r2SCAN gives Pb2TiO9As2 (No. 14) an atomic volume of 13.6 Å^3/atom.

r2SCAN predicts that ordered LaPt2Ge0.5Si1.5 (No. 115) has an atomic volume of 18.6 Å^3/atom.

r2SCAN predicts that Ti4Fe3Cu (P4/mmm) has an atomic volume of 13.5 Å^3/atom.

r²SCAN+U+rVV10 gives VTlCs2I6 (No. 12) an atomic volume of 43.6 Å^3/atom.

r2SCAN gives CoFe3V (No. 11) an atomic volume of 11.9 Å^3/atom.

r²SCAN+U+rVV10 gives V2LiBr6 (No. 162) an atomic volume of 24.8 Å^3/atom.

r2SCAN gives NaAlOS (Pmc21) an atomic volume of 17.7 Å^3/atom.

r2SCAN gives AgYS2 (No. 62) an atomic volume of 20.6 Å^3/atom.